DFT results

When CsYTeSe (space group #160) is calculated with GW (G₀W₀@PBEsol), the calculated smallest direct gap is 2.877 eV.
When K3Mg2BiO6 (space group C2/m) is calculated with DFT (r2SCAN), the formation energy per atom is -1.9 eV/atom.